{"formula": "clean (111) surface of copper", "case": "C atom (in C4FeO4; bonded to O and Fe, and to Cu of the surface; one of 2 alike) of reacted Fe(CO)5 (split into C4FeO4 (on Cu) and CO (on Cu)), adsorbed at a surface density of 1.14 × 10¹⁴ per cm²", "xc": "r²SCAN ΔSCF on r²SCAN+rVV10 geometries", "remark": "its lab check passed, but had no case like this; other products may be lower", "binding energy of the C 1s photoemission line (zero at the Fermi level, calibrated using one measured line) [eV]": 285.82}
{"formula": "H-terminated Si(100)-(2×1) (one H per dimer atom)", "case": "C atom (in C2H5; bonded to 2 H and C, and to Si of the surface) of reacted C2H4 (turned into C2H5 (with H from the slab, on Si)), adsorbed at a surface density of 0.85 × 10¹⁴ per cm²", "xc": "HSE06 ΔSCF on r²SCAN+rVV10 geometries", "remark": "other products may be lower", "binding energy Eb of the carbon 1s level with respect to the vacuum level of the surface without adsorbates (calibrated to one measured line) [eV]": 288.78}
{"formula": "bare RuAl(110) surface", "case": "C atom (bonded to O and 2 C, and to Ru of the surface; one of 2 alike) of intact adsorbed hexafluoroacetylacetone (enol), adsorbed at a surface density of 1.00 × 10¹⁴ per cm²", "xc": "PBEsol ΔSCF on r²SCAN+rVV10 geometries", "remark": "its lab check passed, but had no case like this", "binding energy of the C 1s photoemission line (zero at the Fermi level, calibrated using one measured line) [eV]": 285.89}
{"formula": "clean (110) surface of tungsten", "case": "C atom (bonded to 3 F and C; C-F 1.34 to 1.35 Å, C-C 1.51 Å) of intact adsorbed hexafluoroacetylacetone (enol), adsorbed at a surface density of 0.88 × 10¹⁴ per cm²", "xc": "RPBE ΔSCF on r²SCAN+rVV10 geometries", "remark": "its lab check passed, but had no case like this", "binding energy of the C 1s photoemission line (zero at the Fermi level, calibrated using one measured line) [eV]": 291.18}
{"formula": "OH-terminated m-HfO₂(1̄11) (terminal OH: 2.3 nm⁻², bridging OH: 2.3 nm⁻²)", "case": "C atom (bonded to 3 C and Ru; one of 3 alike) of intact adsorbed (2,4-dimethylpentadienyl)(ethylcyclopentadienyl)ruthenium, adsorbed at a surface density of 0.76 × 10¹⁴ per cm²", "xc": "r²SCAN ΔSCF on r²SCAN+rVV10 geometries", "remark": "its lab check passed, but had no case like this", "binding energy Eb of the carbon 1s level with respect to the vacuum level of the surface without adsorbates (calibrated to one measured line) [eV]": 290.19}
{"formula": "clean (111) surface of rhodium", "case": "C atom (in CH3; bonded to 3 H, and to 3 Rh of the surface) of reacted GaMe3 (split into CH3Ga (on Rh) and 2 × CH3 (on Rh)), adsorbed at a surface density of 1.01 × 10¹⁴ per cm²", "xc": "r²SCAN ΔSCF on r²SCAN+rVV10 geometries", "remark": "its lab check passed, but had no case like this; other products may be lower", "binding energy of the C 1s photoemission line (zero at the Fermi level, calibrated using one measured line) [eV]": 284.06}
{"formula": "bare Ru(0001)", "case": "C atom (in CO; bonded to O, and to Ru of the surface; one of 2 alike) of the adsorbed product of the step Co(C5H5)(CO)* → Co(C5H5)* + CO* (earlier: CoCp(CO)2 dissociates at its bond to CO), coverage 0.99 per nm²", "xc": "PBEsol ΔSCF on r²SCAN+rVV10 geometries", "remark": "its lab check passed, but had no case like this; not fully relaxed in its magnetic state; may be in another magnetic state; the product may have lower forms", "binding energy of the C 1s photoemission line (zero at the Fermi level, calibrated using one measured line) [eV]": 285.68}
{"formula": "am-SiO₂ with a surface OH concentration of 4.1 per nm²", "case": "C atom (in C2H7OSi; bonded to 3 H and Si; one of 2 alike) of the adsorbed product of the step O-SiMe2(NMe2)* + H2O → O-SiMe2(OH)* + HNMe2 (earlier: SiMe2(NMe2)2 binds at O-H and loses NMe2 as HNMe2), adsorbed at a surface density of 0.69 × 10¹⁴ per cm²", "xc": "PBEsol ΔSCF on r²SCAN+rVV10 geometries", "remark": "its lab check passed, but had no case like this; one small patch, and a learned potential made the glass; the surface is metastable, as it has a lower form; the product may have lower forms", "binding energy Eb of the carbon 1s level with respect to the vacuum level of the surface without adsorbates (calibrated to one measured line) [eV]": 289.97}
{"formula": "bare β-Ga2O3(010)", "case": "C atom (in C2H5S; bonded to 2 H, C and S) of reacted EtSH (split into C2H5S (on Ga) and H (on O)), coverage 0.73 per nm²", "xc": "PBEsol ΔSCF on r²SCAN+rVV10 geometries", "remark": "its lab check passed, but had no case like this; the surface is metastable, as it has a lower form; other products may be lower", "binding energy Eb of the carbon 1s level with respect to the vacuum level of the surface without adsorbates (calibrated to one measured line) [eV]": 290.98}
{"formula": "gaseous cyclohexene", "case": "C atom (bonded to H and 2 C; one of 2 alike), free molecule", "xc": "PBEsol ΔSCF on r²SCAN+rVV10 geometries", "C 1s BE (vs. E_vac, one-point calibration to experiment) [eV]": 290.09, "C 1s chemical shift referenced to the carbon atom bonded to 4 H in the free CH₄ molecule [eV]": -0.75}
{"formula": "hydroxylated monoclinic ZrO2(-111), with 4.5 bridging OH per nm²", "case": "C atom (in CHO2; bonded to H and 2 O) of reacted HCOOH (split into CHO2 (on Zr) and H (on O)), coverage 0.75 per nm²", "xc": "r²SCAN ΔSCF on r²SCAN+rVV10 geometries", "remark": "its lab check passed, but had no case like this; other products may be lower; less sure, as electrons probably drifted into a level that the hole pulls down", "binding energy Eb of the carbon 1s level with respect to the vacuum level of the surface without adsorbates (calibrated to one measured line) [eV]": 293.58}
{"formula": "Ir(111)-(2×2) with 0.25 ML of O in fcc sites", "case": "C atom (bonded to 3 H and C; one of 2 alike) of intact adsorbed iPrOH, adsorbed at a surface density of 0.98 × 10¹⁴ per cm²", "xc": "PBEsol ΔSCF on r²SCAN+rVV10 geometries", "remark": "the hole is probably overscreened in this small cell", "binding energy of the C 1s photoemission line (zero at the Fermi level, calibrated using one measured line) [eV]": 284.77}
{"formula": "am-InGaZnO₄ with a surface OH concentration of 6.9 per nm²", "case": "C atom (in C6H17N2OZr; bonded to 2 H, N and C; one of 2 alike) of the adsorbed product of the step O-Zr(NEtMe)3* + H2O → O-Zr(NEtMe)2(OH)* + HNEtMe (earlier: Zr(NEtMe)4 binds at O-H and loses NEtMe as HNEtMe), adsorbed at a surface density of 0.86 × 10¹⁴ per cm²", "xc": "r²SCAN ΔSCF on r²SCAN+rVV10 geometries", "remark": "its lab check passed, but had no case like this; one small patch, and a learned potential made the glass; the surface is metastable, as it has a lower form; the product may have lower forms", "binding energy Eb of the carbon 1s level with respect to the vacuum level of the surface without adsorbates (calibrated to one measured line) [eV]": 290.54}
{"formula": "gaseous 1-isopropylcyclopentadiene (iPrCpH)", "case": "C atom (bonded to H and 3 C), isolated molecule", "xc": "RPBE ΔSCF on r²SCAN+rVV10 geometries", "C 1s BE (vs. E_vac, one-point calibration to experiment) [eV]": 290.62, "C 1s chemical shift referenced to the carbon atom bonded to 4 H in the free CH₄ molecule [eV]": -0.22}
{"formula": "clean (110) surface of molybdenum", "case": "C atom (in CH2O; bonded to 2 H and O, and to 2 Mo of the surface) of the adsorbed product of the step OMe* → H2C=O* + H* (earlier: OMe is adsorbed alone), adsorbed at a surface density of 0.89 × 10¹⁴ per cm²", "xc": "PBEsol ΔSCF on r²SCAN+rVV10 geometries", "remark": "the product may have lower forms", "binding energy of the C 1s photoemission line (zero at the Fermi level, calibrated using one measured line) [eV]": 285.40}
{"formula": "gaseous tert-butanethiol (tBuSH)", "case": "C atom (bonded to 3 H and C; one of 3 alike), free molecule", "xc": "RPBE ΔSCF on r²SCAN+rVV10 geometries", "C 1s BE (vs. E_vac, one-point calibration to experiment) [eV]": 290.55, "C 1s chemical shift referenced to the carbon atom bonded to 4 H in the free CH₄ molecule [eV]": -0.30}
{"formula": "bare TiN(100) surface", "case": "C atom (in C5H9O2; bonded to 2 O and C) of reacted tBuCOOH (split into C5H9O2 (on Ti) and H (on Ti)), adsorbed at a surface density of 0.86 × 10¹⁴ per cm²", "xc": "RPBE ΔSCF on r²SCAN+rVV10 geometries", "remark": "its lab check passed, but had no case like this; other products may be lower", "binding energy of the C 1s photoemission line (zero at the Fermi level, calibrated using one measured line) [eV]": 287.24}
{"formula": "diamond(100)-(2×1), with one H on each dimer atom", "case": "surface C atom (bonded to H and 3 C; level with the surface's top heavy atom; one of 16 alike)", "xc": "HSE06 ΔSCF on r²SCAN+rVV10 geometries", "C 1s BE (vs. E_vac, one-point calibration to experiment) [eV]": 288.47, "XPS chemical shift of C 1s from the substrate component [eV]": 0.14}
{"formula": "bare β-Si3N4(0001)", "case": "C atom (in C2H5O; bonded to 2 H, O and C) of reacted EtOH (split into C2H5O (on Si) and H (on N)), coverage 0.67 per nm²", "xc": "HSE06 ΔSCF on r²SCAN+rVV10 geometries", "remark": "its lab check passed, but had no case like this; the surface is metastable, as it has a lower form; other products may be lower", "binding energy Eb of the carbon 1s level with respect to the vacuum level of the surface without adsorbates (calibrated to one measured line) [eV]": 291.33}
{"formula": "gaseous (tert-butylimido)tris(ethylmethylamido)tantalum (Ta(NtBu)(NEtMe)3)", "case": "C atom (bonded to 2 H, N and C; one of 3 alike), free molecule", "xc": "PBEsol ΔSCF on r²SCAN+rVV10 geometries", "remark": "its lab check passed, but lacked some of these elements", "C 1s BE (vs. E_vac, one-point calibration to experiment) [eV]": 290.81, "C 1s chemical shift referenced to the carbon atom bonded to 4 H in the free CH₄ molecule [eV]": -0.03}
{"formula": "bare (0001) surface of α-Al₂O₃", "case": "C atom (bonded to 3 H and C; 3.1 Å above the adsorbate-free surface's top heavy atom) of intact adsorbed Ru(EtCp)2, adsorbed at a surface density of 0.73 × 10¹⁴ per cm²", "xc": "r²SCAN ΔSCF on r²SCAN+rVV10 geometries", "remark": "its lab check passed, but had no case like this", "binding energy Eb of the carbon 1s level with respect to the vacuum level of the surface without adsorbates (calibrated to one measured line) [eV]": 290.26}
{"formula": "gaseous triethylamine (NEt3)", "case": "C atom (bonded to 3 H and C; one of 3 alike), free molecule", "xc": "HSE06 ΔSCF on r²SCAN+rVV10 geometries", "C 1s BE (vs. E_vac, one-point calibration to experiment) [eV]": 290.37, "C 1s chemical shift referenced to the carbon atom bonded to 4 H in the free CH₄ molecule [eV]": -0.47}
{"formula": "pristine NiSi(010) in the Pnma setting with b as the smallest lattice parameter", "case": "C atom (bonded to 3 H and C; one of 2 alike) of intact adsorbed iPrOH, adsorbed at a surface density of 0.89 × 10¹⁴ per cm²", "xc": "RPBE ΔSCF on r²SCAN+rVV10 geometries", "remark": "its lab check passed, but had no case like this; the thin slab distorts; the surface is metastable, as it has a lower form; the hole is probably overscreened in this small cell", "binding energy of the C 1s photoemission line (zero at the Fermi level, calibrated using one measured line) [eV]": 285.55}
{"formula": "hydroxylated anatase TiO₂(001) surface (4.7 terminal OH/nm²)", "case": "C atom (in C5H16NSi, which has no bond to the surface; bonded to 3 H and Si; C-Si 1.85 Å; one of 2 alike) of reacted SiMe3(NMe2) (turned into C5H16NSi (with H from the slab, with no bond to the surface)), adsorbed at a surface density of 0.78 × 10¹⁴ per cm²", "xc": "HSE06 ΔSCF on r²SCAN+rVV10 geometries", "remark": "its lab check passed, but had no case like this; the real surface's full reconstruction is left out; other products may be lower", "binding energy Eb of the carbon 1s level with respect to the vacuum level of the surface without adsorbates (calibrated to one measured line) [eV]": 290.38}